First-principles data

With the bands' velocities (r2SCAN, with PBEsol's spin-orbit correction), we obtain for Ga1 Rh1 Ta1 (#194) (spin-orbit: if heavy) a plasma energy in r2SCAN, with any correction for spin-orbit coupling of 5.38 eV. With the bands' velocities (r2SCAN, with PBEsol's spin-orbit correction), we obtain for C4 Mo1 Ta4 (#156) (spin-orbit: if heavy) a plasma energy in r2SCAN, with any correction for spin-orbit coupling of 5.21 eV. Calculations on As1 C1 Hf2 (#194) with the bands' velocities (r2SCAN, with PBEsol's spin-orbit correction) yield a plasma energy in r2SCAN, with any correction for spin-orbit coupling of 4.38 eV. With the bands' velocities (r2SCAN, with PBEsol's spin-orbit correction), we obtain for La2 Pd6 Sb1 (#12) a plasma energy in r2SCAN, with any correction for spin-orbit coupling of 2.93 eV. Calculations on Al1 Ir3 Y2 (#166) with the bands' velocities (r2SCAN, with PBEsol's spin-orbit correction) yield a plasma energy in r2SCAN, with any correction for spin-orbit coupling of 3.28 eV. With the bands' velocities (r2SCAN, with PBEsol's spin-orbit correction), we obtain for Al1 Si1 W1 (#43) (spin-orbit: if heavy) a plasma energy in r2SCAN, with any correction for spin-orbit coupling of 3.35 eV. With the bands' velocities (r2SCAN, with PBEsol's spin-orbit correction), we obtain for δ-AuSn a plasma energy in r2SCAN, with any correction for spin-orbit coupling of 7.13 eV. With the bands' velocities (r2SCAN, with PBEsol's spin-orbit correction), we obtain for 1T-TiTe2 (P-3m1) a plasma energy in r2SCAN, with any correction for spin-orbit coupling of 2.25 eV. With the bands' velocities (r2SCAN, with PBEsol's spin-orbit correction), we obtain for Ag1 Sb1 Te1 (#12) a plasma energy in r2SCAN, with any correction for spin-orbit coupling of 1.81 eV. Calculations on Pt7Sb (Fm-3m) with the bands' velocities (r2SCAN, with PBEsol's spin-orbit correction) yield a plasma energy in r2SCAN, with any correction for spin-orbit coupling of 3.16 eV. With the bands' velocities (r2SCAN, with PBEsol's spin-orbit correction), we obtain for In1 Th2 (#140) a plasma energy in r2SCAN, with any correction for spin-orbit coupling of 2.91 eV. Calculations on LaPt2B2C (I4/mmm) with the bands' velocities (r2SCAN, with PBEsol's spin-orbit correction) yield a plasma energy in r2SCAN, with any correction for spin-orbit coupling of 4.33 eV. With the bands' velocities (r2SCAN, with PBEsol's spin-orbit correction), we obtain for Hf3 Sc1 (#194) a plasma energy in r2SCAN, with any correction for spin-orbit coupling of 3.07 eV. With the bands' velocities (r2SCAN, with PBEsol's spin-orbit correction), we obtain for S1 Se1 Ta4 (#99) a plasma energy in r2SCAN, with any correction for spin-orbit coupling of 2.34 eV. Calculations on S2 Te2 Y3 (#12) with the bands' velocities (r2SCAN, with PBEsol's spin-orbit correction) yield a plasma energy in r2SCAN, with any correction for spin-orbit coupling of 2.86 eV. Calculations on B1 C1 Hf2 (#63) with the bands' velocities (r2SCAN, with PBEsol's spin-orbit correction) yield a plasma energy in r2SCAN, with any correction for spin-orbit coupling of 4.00 eV. Calculations on Te1 Zr7 (#225) with the bands' velocities (r2SCAN, with PBEsol's spin-orbit correction) yield a plasma energy in r2SCAN, with any correction for spin-orbit coupling of 4.78 eV. Calculations on epsilon-Fe2N-type W₂C with the bands' velocities (r2SCAN, with PBEsol's spin-orbit correction) yield a plasma energy in r2SCAN, with any correction for spin-orbit coupling of 4.50 eV. With the bands' velocities (r2SCAN, with PBEsol's spin-orbit correction), we obtain for tetragonal WSi₂ a plasma energy in r2SCAN, with any correction for spin-orbit coupling of 2.65 eV. With the bands' velocities (r2SCAN, with PBEsol's spin-orbit correction), we obtain for La3 Sb1 Se2 (#71) a plasma energy in r2SCAN, with any correction for spin-orbit coupling of 4.32 eV. Calculations on Hg1 In3 Ir1 (#221) with the bands' velocities (r2SCAN, with PBEsol's spin-orbit correction) yield a plasma energy in r2SCAN, with any correction for spin-orbit coupling of 2.55 eV. Calculations on B1 Hf4 N3 (#166) (spin-orbit: if heavy) with the bands' velocities (r2SCAN, with PBEsol's spin-orbit correction) yield a plasma energy in r2SCAN, with any correction for spin-orbit coupling of 5.19 eV. With the bands' velocities (r2SCAN, with PBEsol's spin-orbit correction), we obtain for N1 Sn1 Zr3 (#63) a plasma energy in r2SCAN, with any correction for spin-orbit coupling of 3.36 eV. Calculations on Hf1 N2 Zr1 (#166) with the bands' velocities (r2SCAN, with PBEsol's spin-orbit correction) yield a plasma energy in r2SCAN, with any correction for spin-orbit coupling of 7.79 eV.